Computed values

With r2SCAN+rVV10 with HSE06 band edges, we obtain for monolayer ZrS2/Ta(110) (remark: the sheet didn't stay whole; this method failed a lab check: a barrier's change between two contacts, against spectra) an electron Schottky barrier of 0.629 eV and a hole Schottky barrier of 1.357 eV. Calculations on InSiTe3(0001) [P-31m] contacted by TiAl3(101) [I4/mmm] with r2SCAN+rVV10 with HSE06 band edges (remark: this method failed a lab check: a barrier's change between two metals on one substrate) yield an electron Schottky barrier of 0.03 eV and a hole Schottky barrier of 0.84 eV. Calculations on Sb2Se3(100) [Pnma] contacted by Co2MnSi(110) [Fm-3m] with r2SCAN+rVV10 with HSE06 band edges (remark: this method failed a lab check: a barrier's change between two metals on one substrate) yield an electron Schottky barrier of 0.36 eV and a hole Schottky barrier of 0.98 eV. Calculations on the interface between Ta(110) and LaOBr(001) (matlockite type) with r2SCAN+rVV10 with HSE06 band edges yield an electron Schottky barrier of 1.24 eV. Calculations on the interface between In(101) and LaOBr(001) (matlockite type) with r2SCAN+rVV10 with HSE06 band edges yield an electron Schottky barrier of 1.25 eV. With r2SCAN+rVV10 with HSE06 band edges, we obtain for SiB3(010) [Imma] contacted by Co(110) [Fm-3m] (remark: this method failed a lab check: a barrier's change between two metals on one substrate) an electron Schottky barrier of 0.49 eV and a hole Schottky barrier of 1.69 eV. Calculations on monolayer HfS2 on Os(10-10) with r2SCAN+rVV10 with HSE06 band edges (remark: the sheet didn't stay whole; this method failed a lab check: a barrier's change between two contacts, against spectra) yield an electron Schottky barrier of 0.56 eV and a hole Schottky barrier of 1.493 eV. Calculations on Sn_Si at the A-type NiSi2/Si(111) interface (sheet concentration of 1.95×10¹⁴ atoms/cm²) with HSE06 (remark: an idealized interface; the same calculation in r2SCAN failed its lab check) yield an n-type Schottky barrier height of 0.61 eV and a Schottky barrier height to p-type material, φ_Bp of 0.54 eV. With r2SCAN+rVV10 with HSE06 band edges, we obtain for monolayer GaTe/RuO2(110) (remark: this method failed a lab check: a barrier's change between two contacts, against spectra) an electron Schottky barrier of 1.40 eV and a hole Schottky barrier of 0.723 eV. With r2SCAN with HSE06 band edges, we obtain for HfAl3 on AlN(000-1) (remark: this method failed its lab check) an electron Schottky barrier of 1.80 eV and a hole Schottky barrier of 3.81 eV. With r2SCAN with HSE06 band edges, we obtain for NiSi2 on AlSb(001) (remark: this method failed a lab check: a barrier's change between two contacts on one III–V crystal; this method failed a lab check: a barrier's change between two nitrides or other such compounds on Si or Ge) an electron Schottky barrier of 0.85 eV and a hole Schottky barrier of 0.72 eV. Calculations on TiC on Ga2AsSb(001) with r2SCAN with HSE06 band edges (remark: this method failed a lab check: a barrier's change between two contacts on one III–V crystal; this method failed a lab check: a barrier's change between two nitrides or other such compounds on Si or Ge) yield an electron Schottky barrier of 0.09 eV and a hole Schottky barrier of 0.32 eV. With r2SCAN with HSE06 band edges, we obtain for Pt3Si on CdSe(000-1) (remark: this method failed its lab check) an electron Schottky barrier of 0.31 eV and a hole Schottky barrier of 1.10 eV. With r2SCAN with HSE06 band edges, we obtain for WC on GaN(10-10) (remark: this method failed its lab check) an electron Schottky barrier of 1.21 eV and a hole Schottky barrier of 1.94 eV. Calculations on HfW2 on 4H-SiC(000-1) with r2SCAN with HSE06 band edges (remark: this method failed its lab check) yield an electron Schottky barrier of 1.51 eV and a hole Schottky barrier of 1.63 eV. With r2SCAN with HSE06 band edges, we obtain for NiSb on 4H-SiC(000-1) (remark: this method failed its lab check) an electron Schottky barrier of 1.68 eV and a hole Schottky barrier of 1.45 eV. Calculations on MgY on GaN(000-1) with r2SCAN with HSE06 band edges (remark: this method failed its lab check) yield an electron Schottky barrier of 0.48 eV and a hole Schottky barrier of 2.67 eV. Calculations on monolayer ZrS2/TiN(100) with r2SCAN+rVV10 with HSE06 band edges (remark: this method failed a lab check: a barrier's change between two contacts, against spectra) yield an electron Schottky barrier of 0.288 eV and a hole Schottky barrier of 1.698 eV. With r2SCAN with HSE06 band edges, we obtain for Hf2Cu on Si(100) (remark: this method failed its lab check) an electron Schottky barrier of 0.45 eV and a hole Schottky barrier of 0.67 eV. With r2SCAN with HSE06 band edges, we obtain for W2B on GaN(10-10) (remark: this method failed its lab check) an electron Schottky barrier of 0.67 eV and a hole Schottky barrier of 2.48 eV. With r2SCAN+rVV10 with HSE06 band edges, we obtain for Pr2O2Te(103) [I4/mmm] contacted by Hf(10-11) [P6_3/mmc] (remark: this method failed a lab check: a barrier's change between two metals on one substrate; 4f levels left out) an electron Schottky barrier of 0.28 eV and a hole Schottky barrier of 1.97 eV. Calculations on the interface between Ir(001) and In2O3(110) (bixbyite structure) with r2SCAN+rVV10 with HSE06 band edges yield an electron Schottky barrier of -0.09 eV. With r2SCAN+rVV10 with HSE06 band edges, we obtain for CdAs2(100) [I4_122] contacted by Cu(111) [Fm-3m] (remark: this method failed a lab check: a barrier's change between two metals on one substrate) an electron Schottky barrier of 0.19 eV and a hole Schottky barrier of 0.71 eV. With r2SCAN with HSE06 band edges, we obtain for Rh2Si on c-BN(110) (remark: this method failed its lab check) an electron Schottky barrier of 2.98 eV and a hole Schottky barrier of 2.81 eV. With r2SCAN+rVV10 with HSE06 band edges, we obtain for the interface between Cd(0001) and ZrO2(100) (polar orthorhombic hafnia structure) an electron Schottky barrier of 0.95 eV. Calculations on Zr3Si2 on Si(111), with segregated In with r2SCAN with HSE06 band edges (remark: this method failed its lab check) yield an electron Schottky barrier of 0.71 eV and a hole Schottky barrier of 0.41 eV. With r2SCAN+rVV10 with HSE06 band edges, we obtain for the interface between Os(0001) and TiO2(101) (anatase structure) an electron Schottky barrier of 0.32 eV. Calculations on ZrNi3 on Ge(110) with r2SCAN with HSE06 band edges (remark: this method failed its lab check) yield an electron Schottky barrier of 0.49 eV and a hole Schottky barrier of 0.17 eV. Calculations on Rh2P on β-Ga2O3(001) with r2SCAN with HSE06 band edges (remark: this method failed its lab check) yield an electron Schottky barrier of 0.70 eV and a hole Schottky barrier of 3.49 eV. With r2SCAN with HSE06 band edges, we obtain for MgIn on β-Ga2O3(001) (remark: this method failed its lab check) an electron Schottky barrier of -0.08 eV and a hole Schottky barrier of 4.27 eV. With r2SCAN with HSE06 band edges, we obtain for Ir2Si on diamond(100) (remark: this method failed its lab check) an electron Schottky barrier of 4.44 eV and a hole Schottky barrier of 0.86 eV. With r2SCAN with hybrid band edges, we obtain for the a-Ta0.6Mg0.4O1.9/GaN interface (remark: a learned potential made the glass; this method failed a lab check: barrier for electrons) a conduction-band offset (Ta0.6Mg0.4O1.9 minus GaN) of 1.849 eV.